According to LDA, the orthorhombic Al2PAs(100) surface [Pca21] (3.4 Å thick film) has an ionization potential (IP) of 5.90 eV.
According to r2SCAN, the (10-10) surface of InBiSe2 [R-3m] (6.1 Å film) has an ionization potential (IP) of 4.89 eV.